Within DFT (PBE), a (0001)-oriented hcp Cs surface (film 8.8 angstroms in thickness) is found to have a work function φ of 2.07 eV. Experiment gives Cs (Im-3m) a work function of 2.1 eV (approximate).

Within DFT-LDA, a (001)-oriented tetragonal AuSn2 surface [I4/mmm, tetragonal] (film 19.4 angstroms in thickness) is found to have a work function φ of 4.56 eV.